First-principles data

[transition-state theory on optB88-vdW//r2SCAN+rVV10 (no better than guessing on published processes)] TiN(100) (bare) versus OH-terminated a-SiO2 at 4.1 per nm², initial uptake of RuO4 after the inhibitor pivalic acid (100 Pa; a full layer wherever it stays), precursor at 10 Pa (remark: r2SCAN+rVV10 missed its lab check on sticking probabilities; first steps on ideal surfaces, not a film's selectivity; one patch of a glass that a learned potential made; the limits are for a further step that takes 1 s or no time; the slab has a lower form; this approach missed its lab check on selectivity; uptake on TiN(100) is rough): lower bound on log₁₀(r_TiN(100)/r_SiO2) at 150 °C = -0.8, upper limit of the common logarithm of the ratio of the uptake rate on the (100) surface of TiN to that on SiO2 at 150 °C = 22.2